With PET-MAD-S 1.6 (machine-learned potential), we obtain for MgHg2Zn3Se6 (Pmm2) a lowest zone-centre optic mode frequency (negative when imaginary) of 20.27 cm⁻¹.
Calculations on OsFeP2 (P2_1/m, no. 11) with PET-OMat-S (machine-learned potential) yield a lowest zone-centre optic mode frequency (negative when imaginary) of 89.77 cm⁻¹.
With r²SCAN+D3(BJ), we obtain for CS2 (P4_2/mnm, no. 136) (+2.25% (001) biaxial strain) a lowest zone-centre optic mode frequency (negative when imaginary) of 50.80 cm⁻¹.
Calculations on ZrCo5 (P6/mmm, no. 191) with EAM (force field) yield a lowest zone-centre optic mode frequency (negative when imaginary) of -119.5 cm⁻¹.